| crystal | space group | case | theory | remark | result |
|---|---|---|---|---|---|
| AlGa<sub>2</sub>N<sub>2</sub>P | P3m1, #156 | iron-for-gallium substitution (Fe<sub>Ga</sub>) (next to 4 N), site fraction 1/8 | TASK | - | near-Fermi-level density of states (DOS, window half-width ≈ 0.4 eV) 0.160 states/eV per atom; degree of spin polarisation around E<sub>F</sub> -70.74 %; net spin magnetic moment per cell 4.382 μ_B; maximum local spin moment 3.777 μ_B |
| (001)-oriented RuMgO<sub>4</sub> surface | P2<sub>1</sub>/c, #14 | slab thickness = 7.5 Å | GGA-PBEsol | - | surface energy 1.2 J m-2 |
| (010)-oriented VTi<sub>2</sub>Si<sub>3</sub> surface | Amm2, #38 | slab thickness = 7.5 Å | HSE | - | work function φ 4.4 eV |
| (110)-oriented CuAg<sub>7</sub> surface | P4/mmm, #123 | slab thickness = 4.0 Å | GGA-PBEsol | - | near-Fermi-level density of states (DOS, window half-width ≈ 0.2 eV) 0.299 states/eV per atom |
| ZrHfS<sub>3</sub> | C2/m, #12 | - | r²SCAN | - | avg. distance from S to its 4 NNs 2.572 Å |
| Mg<sub>2</sub>HgSe<sub>2</sub>Te | P3m1, #156 | - | AK13 | - | electron effective mass m* 0.24 m0 |
| fct PtCo | - | scandium-for-cobalt substitution (Sc<sub>Co</sub>), site fraction 1/16 | MS-B86bl | - | near-Fermi-level density of states (DOS, window half-width ≈ 0.4 eV) 0.758 states/eV per atom; degree of spin polarisation around E<sub>F</sub> -48.15 %; net spin magnetic moment per cell 34.02 μ_B; maximum local spin moment 2.087 μ_B |
| Na2ScSbSe4 | P2/m | tin incorporated on the antimony sublattice (Sn_Sb), 1 in 4 | GGA-PBEsol | - | substitution energy E<sub>sub</sub> -0.1 eV |
| Rh<sub>4</sub>Ru | C2/m, #12 | neutral oxygen at an interstitial site (O<sub>i</sub>), 30-site supercell | HISS | - | near-Fermi-level density of states (DOS, window half-width ≈ 0.4 eV) 0.745 states/eV per atom |
| cubic Laves phase Pt<sub>2</sub>Eu | - | cobalt-for-platinum substitution (Co<sub>Pt</sub>), site fraction 1/16 | HSE | doubtful | substitution energy E<sub>sub</sub> 1.0 eV |
| ordered Hf<sub>0.5</sub>Zr<sub>0.5</sub>GeO<sub>4</sub> | Pm, #6 | neutral zirconium-on-hafnium antisite (Zr<sub>Hf</sub>), 48-site supercell | HISS+SOC | - | calculated widest DOS gap near the Fermi level E<sub>F</sub> 4.919 eV; calculated energy of the lowest unoccupied state relative to the highest occupied state 4.919 eV |
| GaCuZr<sub>4</sub> | P4/mcc, #124 | - | LDA | doubtful: the average over energy may be far from the value at the Fermi level itself, and can even change the other way | near-Fermi-level density of states (DOS, window half-width ≈ 0.4 eV) 1.244 states/eV per atom |
| CV<sub>2</sub> | - | (110)-oriented slab, thickness ≈ 7 Å | HSE | - | near-Fermi-level density of states (DOS, window half-width ≈ 0.2 eV) 0.341 states/eV per atom |
| (100)-oriented melilite-type Nd<sub>2</sub>Be<sub>2</sub>SiO<sub>7</sub> surface | - | slab thickness = 3.7 Å | HSE | - | net magnetization 0.5 μ_B/atom |
| PbTe2 | Pnnm | (001) surface, 11.8 Å film | GGA-PBEsol | - | EA 4.2 eV |
| (11-20)-oriented Zr<sub>2</sub>N<sub>2</sub>Te surface | P6<sub>3</sub>/mmc, #194 | slab thickness = 7.3 Å | r²SCAN | - | surface energy 1.0 J m-2 |
| (100)-oriented Pd<sub>4</sub>Nb surface | I4/m, #87 | slab thickness = 12.5 Å | GGA-PBEsol | - | surface energy 2.3 J m-2 |
| AsNbO<sub>4</sub> | P2<sub>1</sub>, #4 | neutral arsenic self-interstitial (As<sub>i</sub>), 24-site supercell | r²SCAN+rVV10 | - | net spin magnetic moment per cell 1 μ_B; maximum local spin moment 0.368 μ_B |
| Sc<sub>5</sub>MgSe<sub>6</sub> | C2/m, #12 | - | GGA-PBEsol | - | near-Fermi-level density of states (DOS, window half-width ≈ 0.4 eV) 0.540 states/eV per atom |
| WTa<sub>4</sub>Te<sub>10</sub> | Cm, #8 | neutral tellurium monovacancy (V<sub>Te</sub>) (site 10 of 10), 45-atom supercell, elemental reference states | r²SCAN+rVV10 | - | defect formation energy 2.5 eV |
| Ni<sub>3</sub>Ti<sub>2</sub>Si<sub>4</sub> | P-3m1, #164 | zirconium-for-titanium substitution (Zr<sub>Ti</sub>), site fraction 1/8 | r²SCAN+SOC | - | near-Fermi-level density of states (DOS, window half-width ≈ 0.4 eV) 0.387 states/eV per atom |
| Sn2Ge3C | Imm2 | (100) surface, 7.8 Å film | HISS | - | calculated E<sub>g</sub>^dir 0.797 eV |
| SnPb<sub>7</sub>S<sub>8</sub> | P4/mmm, #123 | neutral sulfur-on-lead antisite (S<sub>Pb</sub>) (site 4 of 4), 32-site supercell | HSE | doubtful: the moment doesn't fit the electron count, so bands are partly filled on this k-mesh | calculated energy of the lowest unoccupied state relative to the highest occupied state 0.000 eV; net spin magnetic moment per cell 2.75 μ_B; maximum local spin moment 1.142 μ_B |
| Ti6PdSb | Pm-3 | - | PET-MAD-S 1.6 (machine-learned potential) | - | Voigt–Reuss–Hill shear modulus 52.47 GPa; aggregate Young's modulus Y (VRH) 136.7 GPa; elastic stiffness c11 201.6 GPa; elastic stiffness c12 72.04 GPa; elastic stiffness c44 45.56 GPa; Poisson's ratio (Voigt–Reuss–Hill average) 0.302 |
| (100)-oriented CuNi<sub>2</sub>Hf surface | I4/mmm, #139 | slab thickness = 5.6 Å | HISS+SOC | doubtful: it includes the strain energy of another functional's geometry | surface energy 2.3 J m-2 |
| Ga<sub>2</sub>PdSc<sub>3</sub> | - | (101)-oriented slab, ~9 Å thick ({310} of the parent cubic lattice), outermost Ga replaced by In | HSE | - | work function φ 3.5 eV |
| Au<sub>5</sub>Ba<sub>2</sub>As<sub>3</sub> | P-4m2, #115 | - | GGA-PBEsol | doubtful: it relaxed to a cell whose proportions differ from the given one's by over 8% | near-Fermi-level density of states (DOS, window half-width ≈ 0.4 eV) 0.328 states/eV per atom |
| (110)-oriented Co<sub>2</sub>La<sub>6</sub>N surface | C2/m, #12 | slab thickness = 14.9 Å | HSE | - | work function φ 2.5 eV |
| TiTa2Nb3Ge3 | R3 | - | MS1 | - | calculated band gap 0.0 eV |
| Hf4AlP | I422 | (100) surface, 16.3 Å film | LDA | - | calculated band gap 0.0 eV |
| Ca2Mg3Ag | P63/mmc | (10-10) surface, 5.3 Å film | r²SCAN+D4 | doubtful | near-Fermi-level density of states (DOS, window half-width ≈ 0.2 eV) 0.630 states/eV per atom |
| (100)-oriented InAg<sub>2</sub>Au<sub>3</sub> surface | Pmmn, #59 | slab thickness = 7.2 Å | WC | doubtful: it includes the strain energy of another functional's geometry | surface energy 1.1 J m-2 |